Formula  Symmetry  Case  Method  Remark  Result
Cd3S3SeZn  Cm  (010) facet, 8.1 Å thick  optB88-vdW  -  ionization energy 6.22 eV
CaYPd4Al2  P-6m2  (11-20) surface, 10.8 Å film  r2SCAN+D3(BJ)  -  γ_surf 1.57 J m-2
HfNiSi2Ta  C2/m  (010) facet, 5.7 Å thick  PET-OMat-S (machine-learned potential)  -  γ_surf 2.26 J m-2
Au2Nb3  I4/mmm  titanium atom occupying a niobium lattice site (next to 2 Au and 12 Nb), 1 out of 15  GGA-PBEsol  -  density of states N(E) averaged over approximately EF ± 0.4 eV 0.691 states/eV per atom
AsBa2CdP  Ima2  -  GGA-PBEsol  -  ΔH_mix relative to Ba2CdAs2 (Ibam) and Ba2CdP2 (Ibam) 1.942 meV/atom
CoO2Rb5Te  P4/mmm  barium atom occupying a rubidium lattice site (10-fold site), 1 out of 20  r2SCAN+rVV10  doubtful: the moment doesn't fit the electron count, so bands are partly filled on this k-mesh  total magnetization of the cell 8.5 μB; maximum local spin moment 1.783 μB
Hf2Mg2Pt3  Cm  -  r²SCAN  -  density of states N(E) averaged over approximately EF ± 0.4 eV 0.306 states/eV per atom
Pt5S4Se6  P3m1  neutral antisite selenium on the platinum sublattice (site 2 of 5), 60-atom host supercell  r2SCAN+D3(BJ)  -  average outward breathing displacement of the defect's nearest neighbours 0.136 Å; max. displacement of host atoms 0.171 Å
molybdenum diphosphide (MoP2)  Cmc2_1  (100) facet, 7.8 Å thick  r²SCAN  -  average nearest-neighbor distance 2.260 Å; slab thickness d between the centres of the outermost atoms 6.491 Å; shortest interatomic distance 2.171 Å
Hf2CuGe2  C2/m  -  GGA-PBEsol  -  wavenumber of the lowest-lying optical phonon at the Brillouin zone centre (negative if imaginary) 81.58 cm^-1
Co2IrNi  P4/mmm  manganese atom occupying a cobalt lattice site, 12.5% Mn-doped  GGA-PBEsol  doubtful  density of states N(E) averaged over approximately EF ± 0.4 eV 1.227 states/eV per atom; near-EF spin polarization -29.31 %; total magnetization of the cell 12.07 μB; maximum local spin moment 2.402 μB
FeLa2LiO6  R-3  -  HLE17  not the ground state  calculated maximum gap around the Fermi energy 1.097 eV; calculated highest occupied to lowest unoccupied eigenvalue gap 1.097 eV
HgZnTe2  I-42d  (110) surface, 11.1 Å film  HSE12s  -  calculated smallest direct gap 1.762 eV
Ag14GeSn  Amm2  neutral silver vacancy defect (site 4 of 7), 32-atom host supercell  HISS  -  density of states N(E) averaged over approximately EF ± 0.4 eV 0.243 states/eV per atom
MnGeTe3  R-3  -  LDA  -  density of states N(E) averaged over approximately EF ± 0.2 eV 0.537 states/eV per atom; near-EF spin polarization 40.44 %; maximum local spin moment 3.506 μB
Bi4P4S3Te  Pm  -  GGA-PBEsol  -  V/N 23.1 A^3/atom